DFT results

| Formula | Symmetry | Theory | Formation enthalpy [eV per atom] |
|---|---|---|---|
| Ti₁₃Ge₂O₃₀ | #47 | DFT (r2SCAN) | -3.06 |
| RbAgIn₂O₄ | #164 | DFT (r2SCAN) | -1.49 |
| brannerite-type ZnV₂O₆ | #12 | DFT (r2SCAN) | -2.34 |
| Pd2GeIrTe2 | Pnma | DFT (r2SCAN) | -0.31 |